Calculated properties

Calculations on Zr3NbAl12 in P4mm with r2SCAN meta-GGA yield a dNN(Nb–Al) of 2.80 Å, a shortest Al–Al bond length of 2.81 Å and a dNN(Zr–Al) of 2.81 Å.

With r2SCAN+rVV10, we obtain for Cs2NbBr5Cl in I4mm a dNN(Nb–Cl) of 2.38 Å, a dNN(Nb–Br) of 2.55 Å and a dNN(Cs–Br) of 3.73 Å.